Simulation summary

Formula	Symmetry	Functional	Result
Ta₄FeGa	P4/mcc	r2SCAN	largest local moment 1.68 μ_B; magnetisation μ0M 0.00 T; magnitude of the spin polarisation of the Fermi-level density of states 0.00 %; energy by which FM order is favored over the best competing order -32 meV per magnetic atom
Hf₆Co₇Al₁₆	Fm-3m	r2SCAN	largest local moment 0.75 μ_B; magnetisation μ0M 0.18 T; magnitude of the spin polarisation of the Fermi-level density of states 40 %
CaCo4O8	C2/m	r2SCANh	largest local moment 0.92 μ_B; magnetisation μ0M 0.00 T; energy by which FM order is favored over the best competing order -26 meV per magnetic atom
NaCl-type NbO	-	r2SCAN	largest local moment 0.78 μ_B; magnetisation μ0M 0.00 T; magnitude of the spin polarisation of the Fermi-level density of states 0.00 %; energy by which FM order is favored over the best competing order -47.6 meV per magnetic atom